First-principles data

Crystal	Space group	Case	Theory	Remark	Result
Co2Pd3	R-3m	-	PBEsol	-	stiffness matrix element C13 134.8 GPa; stiffness matrix element C33 361.9 GPa; stiffness matrix element C44 66.31 GPa; largest atomic spin magnetic moment 1.874 μB; VRH Poisson's ratio 0.326; longitudinal wave velocity of the polycrystalline aggregate 5.416 km/s
Pb4SnS3Se2	Imm2	Ge substituting for Pb (site 4 of 4), 1 in 12	HISS	doubtful: the cells may differ in a second way, such as a distortion that only some of them made, so their differences needn't come from the stated change	calculated width of the largest electronic gap close to E_F 0.791 eV; calculated E_LUMO − E_HOMO 0.791 eV
(010)-oriented monoclinic AlAg2La8 surface	C2/m, #12	d_slab = 7.7 Å	HSE06	doubtful: the cells may differ in a second way, such as a distortion that only some of them made, so their differences needn't come from the stated change	vacuum work function 2.9 eV
(001)-oriented cubic Mn4GeS8 surface	F-43m, #216	d_slab = 9.3 Å	HSE06	-	near-Fermi-level density of states (DOS, window half-width ≈ 0.2 eV) 0.223 states/eV per atom; spin polarization around the Fermi energy 90.66 %; largest atomic spin magnetic moment 4.053 μB
rhombohedral Mo2Nb2O11	R-3m, #166	substitutional W impurity at the Mo site, 1-in-4 replacement	optB88-vdW	doubtful: it includes the strain energy of another functional's geometry	ΔE_sub -0.6 eV
Y8As3Te4Se	R-3m	Lu substituting for Y (next to 3 As and 3 Te), 1 in 16	r2SCAN	-	near-Fermi-level density of states (DOS, window half-width ≈ 0.4 eV) 0.378 states/eV per atom
trigonal W2Ta3TiN6	P3m1, #156	substitutional P impurity at the N site (site 4 of 6), with 5.56% phosphorus	HSE06	-	net spin magnetization integrated over the cell 1.908 μB; largest atomic spin magnetic moment 0.427 μB
rhombohedral hafnium disulfide	R-3m, #166	two-dimensional (2D) nanosheet, 1-layer-thick film	r²SCAN+D3(BJ)	-	valence band maximum below the vacuum level 6.7 eV